Calculated properties

- GaTlF₆ [R3̄, no. 148], mercury-for-thallium substitution (HgTl), 1 out of 4: GGA-PBEsol energy of substitution 3.23 eV
- Co₂Ti₂Y [I4/mmm, no. 139], nickel-for-cobalt substitution (NiCo), 1 out of 10: HSE energy of substitution -0.76 eV
- Mo₂TiZrSi₄ [Pmm2, no. 25], hafnium-for-zirconium substitution (HfZr), 1 out of 4: r²SCAN energy of substitution -0.02 eV
- B6C [R-3m, #166], Zn replacing B (next to 1 C), 1 in every 48 substituted: GGA-PBEsol (remark: doubtful: the cell isn't fully relaxed) energy of substitution 3.46 eV
- GaIr₅Mg₂B₂ [P4/mbm, no. 127], indium-for-gallium substitution (InGa), 1 out of 4: PET-MAD-S 1.6 (machine-learned potential) energy of substitution 1.28 eV
- IrTi₂Si₂ [C2/m, no. 12], manganese-for-iridium substitution (MnIr), 1 out of 6: HSE (remark: doubtful: it includes the strain energy of another functional's geometry) energy of substitution 2.85 eV
- Bi2STeI2, Br substituting for I (site 2 of 2) in a sheet, 1 in 12: SCAN (remark: doubtful: it includes the strain energy of another functional's geometry) energy of substitution -0.34 eV
- WC-type NbN, platinum-for-niobium substitution (PtNb), 1 out of 18: SOGGA energy of substitution 4.69 eV
- YAuBi2 [P4/mmm], Sn substituting for Bi, 1 in 16: BEEF-vdW (remark: doubtful: it includes the strain energy of another functional's geometry) energy of substitution -0.14 eV
- Al₂SiO₅ [Pnnm, no. 58], hydrogen-for-oxygen substitution (HO) (site 4 of 4), 1 out of 20: PBEsol+D3(BJ) (remark: doubtful: it includes the strain energy of another functional's geometry) energy of substitution 7.33 eV
- ZrY₂Sb₃ [I4/mmm, no. 139], phosphorus-for-antimony substitution (PSb) (next to 2 Y and 4 Zr), 1 out of 15: DFT-LDA (remark: doubtful: it includes the strain energy of another functional's geometry) energy of substitution -1.19 eV
- 2H-TaS₂, antimony-for-sulfur substitution (SbS), 1 out of 16: optB86b-vdW (remark: doubtful: it includes the strain energy of another functional's geometry) energy of substitution 2.45 eV
- Sn₂ZrSc₃ [P4̄m2, no. 115], hafnium-for-zirconium substitution (HfZr), 1 out of 4: HSE (remark: doubtful: it includes the strain energy of another functional's geometry) energy of substitution 0.29 eV
- CeH2P2O6, La substituting for Ce in a sheet, 1 in 4: GGA-PBEsol energy of substitution 1.90 eV
- Ca2CdBi2 [Cmc21], Zn substituting for Cd, 1 in 6: SevenNet-l3i5 (machine-learned potential) energy of substitution 0.16 eV
- Hf2PdZnGe2 [Pmc21], Au substituting for Zn, 1 in 4: MACE-MPA-0 (machine-learned potential) energy of substitution -0.21 eV
- ilmenite-type NbLiO₃, iridium-for-niobium substitution (IrNb), 1 out of 8: SevenNet-0 (machine-learned potential) energy of substitution 7.20 eV
- pyrochlore Ta₂Ca₂O₇, bismuth-for-tantalum substitution (BiTa), 1 out of 8: GGA-PBEsol energy of substitution 7.61 eV
- GaAg₅Ba₆ [C2/m, no. 12], indium-for-silver substitution (InAg) (site 3 of 3), 1 out of 10: PET-OMAD-S (machine-learned potential) energy of substitution -0.45 eV
- L10 AlMn, bismuth-for-manganese substitution (BiMn), 1 out of 16: AM05 (remark: doubtful: it includes the strain energy of another functional's geometry) energy of substitution 3.57 eV
- Al₄CoPtRu₂ [P4/mmm, no. 123], iron-for-ruthenium substitution (FeRu) (site 1 of 2), 1 out of 8: GGA-PBEsol energy of substitution 0.61 eV
- Zr₃ScO [Pm3̄m, no. 221], titanium-for-scandium substitution (TiSc), 1 out of 8: r2SCAN-L (remark: doubtful: it includes the strain energy of another functional's geometry) energy of substitution -0.01 eV
- AlMnLa₃S₇ [P6₃, no. 173], gallium-for-manganese substitution (GaMn), 1 out of 4: PET-OMat-S (machine-learned potential) (remark: not the ground state) energy of substitution 0.59 eV
- W₃TaS₈ [Imm2, no. 44], phosphorus-for-sulfur substitution (PS) (site 4 of 4), 1 out of 16: rVV10 energy of substitution 1.93 eV
- post-perovskite MgGeO3 [Cmcm], Si substituting for Mg, 1 in 6: r²SCAN energy of substitution 4.74 eV
- Ti₅Ge₂Si [Fmmm, no. 69], arsenic-for-silicon substitution (AsSi), 1 out of 4: r²SCAN energy of substitution -0.91 eV
- Sn₃Pd₄La₂Ge [C222, no. 21], zinc-for-tin substitution (ZnSn) (4-fold site), 1 out of 9: optB88-vdW (remark: doubtful: it includes the strain energy of another functional's geometry) energy of substitution -0.22 eV
- hexagonal HfB₂, cadmium-for-hafnium substitution (CdHf), 1 out of 8: DFT-LDA (remark: doubtful: it includes the strain energy of another functional's geometry) energy of substitution 6.18 eV
- NbSe₂ [P6₃/mmc, no. 194], platinum-for-niobium substitution (PtNb) (site 2 of 2), 1 out of 16: HSE06+D3(BJ) (remark: doubtful: the cells may differ in a second way, such as a distortion that only some of them made, so their differences needn't come from the stated change) energy of substitution 2.21 eV
- Cd2Hg2SeTe3 [Pmm2], Au substituting for Hg, 1 in 8: PET-OMat-S+D3(BJ) (machine-learned potential) energy of substitution 0.65 eV
- C15 V₂Ta [Fd3̄m, no. 227], titanium-for-vanadium substitution (Ti(V)), 1 out of 16: AM05 (remark: doubtful: it includes the strain energy of another functional's geometry) energy of substitution 0.63 eV
- wurtzite-stannite HgCu₂SiSe₄, antimony-for-mercury substitution (SbHg), 1 out of 4: PET-MAD-S 1.6+D3(BJ) (machine-learned potential) energy of substitution 1.29 eV